{"formula": "clean Ru(0001)", "case": "surface Ru atom (bonded to 9 Ru, and to 2 C of the adsorbate; 0.3 Å above the adsorbate-free surface's top heavy atom) beside reacted W(CO)6 (split into C5O5W (on Ru) and CO (on Ru)), adsorbate coverage of 0.99 per nm²", "xc": "r²SCAN ΔSCF on r²SCAN+rVV10 geometries", "remark": "its lab check passed, but had no case like this; other products may be lower", "Ru 3d5/2 binding energy (referenced to the Fermi level, calibrated to one measured line) [eV]": 279.73, "ruthenium 3d5/2 core-electron binding energy shift (ΔCEBE) from the same level in the substrate [eV]": -0.27, "Ru 3d5/2 initial-state shift vs. the substrate line [eV]": -0.32, "final-state contribution to the Ru 3d5/2 core-level shift relative to the substrate peak [eV]": 0.05}